DFT results

tetragonal ordered RuRh2In2.5Ga0.5 (I4mm); LDA+SOC; density of states within about 0.4 eV of the Fermi level 0.440 states/eV per atom
Bi2VO5 (Cmc21); AM05; density of states within about 0.4 eV of the Fermi level 0.289 states/eV per atom; spin polarisation near the Fermi level 50.87 %; largest spin moment on one atom 0.820 μB
Hf3ZrTi2Au3Cu3 (Cmm2), -1.2% uniaxial strain along [001]; r²SCAN+SOC; density of states within about 0.4 eV of the Fermi level 0.509 states/eV per atom
Nb10CoRh (C2/m), -3% biaxial strain in the (100) plane; HSE06; density of states within about 0.4 eV of the Fermi level 0.677 states/eV per atom; energy relative to the unstrained cell 25.72 meV/atom; mean in-plane stress, positive in tension -7.330 GPa
monoclinic Lu6P3Se2Te (C2/m); LDA (VWN); density of states within about 0.4 eV of the Fermi level 0.320 states/eV per atom
Ti8Mo2NiPt (I4/mmm); r²SCAN+rVV10; density of states within about 0.4 eV of the Fermi level 1.241 states/eV per atom
tetragonal intermetallic InSc3Ag2 (P4/mmm); HSE06; density of states within about 0.4 eV of the Fermi level 0.545 states/eV per atom
V3Cr7W2 (Immm); BEEF-vdW; density of states within about 0.4 eV of the Fermi level 0.669 states/eV per atom; energy of mixing from VW3 and VCr3 in the Fm-3m structure 16.63 meV/atom
Pd4Al7In (P-43m); LDA; density of states within about 0.4 eV of the Fermi level 0.394 states/eV per atom; energy of mixing from PdAl2 and PdIn2 in the Fm-3m structure 17.92 meV/atom
orthorhombic TaTiSi4 (tantalum titanium silicide) (F222); PBEsol; density of states within about 0.4 eV of the Fermi level 0.283 states/eV per atom; highest zone-centre vibration of the computed cell 428.7 cm⁻¹; energy of mixing from TiSi2 and TaSi2 in the Fddd structure -19.79 meV/atom
cubic In4BiN3 (indium bismuth nitride) (P-43m); LDA; density of states within about 0.4 eV of the Fermi level 0.446 states/eV per atom; energy of mixing from InN and InBi in the F-43m structure 382.6 meV/atom
orthorhombic ordered NbSe0.5S0.5 (Pmm2); PBEsol; density of states within about 0.4 eV of the Fermi level 0.596 states/eV per atom; highest zone-centre vibration of the computed cell 373.3 cm⁻¹; energy of mixing from NbS and NbSe in the P-6m2 structure -9.169 meV/atom